Computed values

When [CaCl(H₂O)₆]⁺ in aqueous solution (pentagonal bipyramid, spin multiplicity 1) is calculated with ωB97M-V/SMD//B3LYP-D4 with no outer waters, the Ca partial atomic charge (IAO) is 1.74 e, the chlorine ligand partial charge from intrinsic atomic orbital analysis is -0.92 e, the mean IAO charge of the aqua ligands is 0.03 e and the max q_IAO(H) is 0.428 e.

When aqueous [Ca(NO3)(H2O)6]⁺ (distorted dodecahedral, singlet, ligand bound by 2 O; ligand, in any protonation state: nitrate) is calculated with ωB97M-V/SMD//B3LYP-D4 with no outer waters, the Ca partial atomic charge (IAO) is 1.75 e, the partial charge of the coordinated NO₃ group in the intrinsic atomic orbital basis is -0.93 e, the mean IAO charge of the aqua ligands is 0.03 e and the max q_IAO(H) is 0.427 e.